First-principles data

With r2SCAN on HSE06 geometries, we obtain for a vacancy of O next to a vacancy of O in monoclinic HfO2 [P21/c] (charge -1, spin 1/2, on the O site with 4 Hf at a mean 2.20 Å and the O site with 4 Hf at a mean 2.20 Å, about Ci symmetry, nucleus: Hf with 6 O at 2.04 to 2.26 Å, 3.32 Å from the atom with the most spin, mean of 2 alike) (remark: hardly checked against measurements for such a metal; the orbital term is left out, and may be large; the isotropic part lacks core polarization) an isotropic hyperfine coupling constant of ¹⁷⁷Hf of -14.2 MHz and a ¹⁷⁷Hf anisotropic hyperfine parameter b (A∥ = a + 2b) of 2.87 MHz.